gas-phase dissociative ionization e⁻ + Y(NHMe)3 → Y(NHMe)2⁺ + NHMe + 2 e⁻
functional: B2GP-PLYP-D3(BJ)//ωB97X-D3(BJ)
remark: not checked against measurements
0 K thermochemical threshold energy: 9.08 eV

CH$_{3}$N(CH$_{3}$)CH$_{2}$CH$_{2}$N(CH$_{2}$)CH$_{2}$ adsorbed on the Co/Si termination of CoSi$_{2}$(110)
functional: rev-vdW-DF2
Bader net charge Q$_{ads}$: -1.03 e
adsorption-induced work function change at a coverage of one adsorbate per 1.21 nm²: -1.48 eV
largest harmonic frequency of the adsorbed species: 3035 cm⁻¹

a-SiO$_{2}$-coated a-InGaZnO$_{4}$ (model structure 2), Zn atom (bonded to 4 O at 1.95 to 2.17 Å; 4.5 Å from the defect's centre; 0.9 Å into the amorphous InGaZnO4 from the interface) at an O vacancy with 2 N in place of 2 O beside it (charge +5; spin moment 1 μB; 4.0 Å into the amorphous InGaZnO4 from the interface) in a stack
functional: r2SCAN ΔSCF on HSE06 geometries
remark: atoms' shifts narrowly missed their lab check; one small model of the interface; the mean of any spin-split line; includes a wider rearrangement of the stack; an unsure alignment; atoms move off their sites; the defect has rebonded away from its first site
Zn 2p core-level shift (CLS) referenced to the same atom in the defect-free cell: 1.33 eV

clean, 2×1-reconstructed (001) face of germanium, band of the rock of AsH2 bonded to Ge (one mode per cell) at the reacting site after the step AsH3(g) → AsH2* + H* (at the two atoms of one dimer (bare Ge and bare Ge)), 2.6 nm² cell
functional: r2SCAN+rVV10
remark: not checked against measurements; the product may have lower forms
IR intensity per cell from the dynamic dipole normal to the surface: 1.3 km/mol

reaction Ru(C6H6)(chd)* + O* → Ru(cyclo[CH2CHCHCHCHCH])(C6H6)* + OH* on Ru(10-11), chd: 1,3-cyclohexadiene
functional: harmonic transition-state theory on r2SCAN+rVV10//rev-vdW-DF2
remark: the same calculation in rev-vdW-DF2 missed its lab check on barriers; an adsorbate's ring lies on the surface, and has nearly left its metal
log10 of the reverse rate constant in s⁻¹ at 300 °C, per site at unit coverages: -34.7

the aqueous cleavage of the Ta-O bond of TaO(OH)2-OTaO(OH)2 (a cluster model of Ta2O5) by HF2⁻ with NH4⁺, 3 further explicit waters, etchant at 1 mol/L, its parts already together, a path on which the metal first binds the new group
functional: r2SCAN-D4/SMD//B3LYP-D4
remark: this method missed its lab check; in ωB97M-V/SMD it lies below a neighboring minimum, so is no barrier from that side; includes the metal's uptake of water; the metal may hold too few waters; forms with a further bridge, which can be much lower, were left out
relative Gibbs energy of TS1 (Ta-F bond forming and H transfer, 25 °C, separated reactants taken as zero): -72.8 kJ mol⁻¹

β-Ga2O3 (C2/m), Ca on Ga's site next to In on Ga's site, charge +1, spin 1, on the Ga site with 6 O at a mean 2.00 Å and the Ga site with 6 O at a mean 2.00 Å, about C1 symmetry, nucleus: O with 2 Ga at 1.90 to 2.07 Å and 1 Ca at 2.31 Å, 3.67 Å from the atom with the most spin
functional: HSE06
smallest-magnitude principal value of the ¹⁷O hyperfine tensor: 34.7 MHz
¹⁷O principal hyperfine coupling constant (middle by magnitude): 36.1 MHz
principal component of A(¹⁷O) with the largest absolute value: -153 MHz
core contribution to the ¹⁷O Fermi contact term: 53.2 MHz

Re (P63/mmc), free-standing 2.95 nm thick (10-11) film, 28 atomic layers, both faces Re-terminated and cut 0.35 Å above the next layer, 300 K, current along [11-2-3]
functional: PBEsol on rescaled r2SCAN geometries
remark: not checked against measurements
ballistic conductance per unit width at E − E$_{F}$ = -0.2 eV: 30.9 G₀/nm
ballistic conductance per unit width at E − E$_{F}$ = -0.1 eV: 29.7 G₀/nm
ballistic conductance per unit width at E − E$_{F}$ = +0.1 eV: 25.1 G₀/nm
ballistic conductance per unit width at E − E$_{F}$ = +0.2 eV: 26.4 G₀/nm